DFT results

Y2CoTiO6 (R-3); GGA-PBEsol; energy of formation -2.9 eV per atom
hexagonal AuHgSc (P-62m, No. 189); GGA-PBEsol; energy of formation -0.6 eV per atom
rhombohedral GaLa2Te (R-3m, No. 166); PET-MAD-S 1.6 (machine-learned potential); energy of formation -1.2 eV per atom
trigonal BiCl6CsGe (P312, No. 149); AM05 (remark: doubtful: it includes the strain energy of another functional's geometry); energy of formation -1.2 eV per atom
TaNi6Ge (P4/mmm); GGA-PBEsol; energy of formation -0.4 eV per atom
monoclinic PSc3Te2 (C2/c, No. 15); rMS-RPBEl (remark: doubtful: it includes the strain energy of another functional's geometry); energy of formation -1.3 eV per atom
ZrRuCoAl (F-43m); vdW-DF2 (remark: doubtful: it includes the strain energy of another functional's geometry); energy of formation -0.6 eV per atom
cubic AlCa6O2Sn (Fm-3m, No. 225); GGA-PBEsol; energy of formation -1.5 eV per atom
NbPtS2TeSe (P1), P1 order with 80% unlike pairs; BEEF-vdW (remark: doubtful: it includes the strain energy of another functional's geometry); energy of formation -0.5 eV per atom
tetragonal Ga2Hg2Y (I4/mmm, No. 139); r²SCAN; energy of formation -0.3 eV per atom
Cd4STe3 (R3m); MACE-MPA-0 (machine-learned potential); energy of formation -0.5 eV per atom
Ni3GeTe2 (P63/mmc); BEEF-vdW; energy of formation -0.2 eV per atom
PdAu2Fe4 (Cmmm); r²SCAN (remark: doubtful: it includes the strain energy of another functional's geometry); energy of formation 0.0 eV per atom
tetragonal CaCoSb2 (P4/nmm, No. 129); GGA-PBEsol; energy of formation -0.5 eV per atom
tetragonal Gd3Si2 (P4/mbm, No. 127); GGA-PBEsol; energy of formation -0.7 eV per atom
triclinic CH7Ga3O (P-1, No. 2); HSE06+D3(BJ) (remark: doubtful: it includes the strain energy of another functional's geometry); energy of formation 0.1 eV per atom
trigonal Se4Te2VW2 (P3m1, No. 156); HSE06+D3(BJ) (remark: doubtful: it includes the strain energy of another functional's geometry); energy of formation -0.5 eV per atom
monoclinic Cd2LuO6Sb (C2/m, No. 12); MACE-MPA-0 (machine-learned potential); energy of formation -2.0 eV per atom
rhombohedral BiLi7O6 (R3, No. 146); GGA-PBEsol; energy of formation -1.7 eV per atom
tetragonal CoSi2V5 (P-4m2, No. 115); RPA@r2SCAN; energy of formation -0.4 eV per atom
tetragonal CeRu2Sb2 (I4/mmm, No. 139); GGA-PBEsol; energy of formation -0.4 eV per atom
triclinic C6H12N2Te4 (P-1, No. 2); r2SCAN+rVV10 (remark: doubtful: it includes the strain energy of another functional's geometry); energy of formation 0.0 eV per atom
tetragonal AsAu3S4 (I-42m, No. 121); LAK (remark: doubtful: it includes the strain energy of another functional's geometry); energy of formation 0.0 eV per atom
orthorhombic Ag4Cu (Immm, No. 71); optPBE-vdW; energy of formation 0.1 eV per atom
cubic Cu3Ta (Fm-3m, No. 225); r2SCAN+SOC; energy of formation 0.1 eV per atom
Ba4CoAu (C2/m); HSE; energy of formation 0.1 eV per atom
orthorhombic B4La2Ni4Rh (Fmmm, No. 69); MACE-MPA-0 (machine-learned potential) (remark: doubtful: it relaxed to a cell whose proportions differ from the given one's by over 8%); energy of formation -0.5 eV per atom
tetragonal CIn2S (I-42d, No. 122); r²SCAN; energy of formation 0.0 eV per atom
Co2CrGaO6 (R3); GGA-PBEsol; energy of formation -1.5 eV per atom
In3NP2 (P3m1); GGA-PBEsol; energy of formation 0.0 eV per atom
tetragonal Hg2Pb6SSe6Te (I4mm, No. 107); LDA (remark: doubtful: it includes the strain energy of another functional's geometry); energy of formation -0.4 eV per atom
orthorhombic Pt2U (Cmcm, No. 63); r²SCAN (remark: doubtful: it includes the strain energy of another functional's geometry); energy of formation -0.9 eV per atom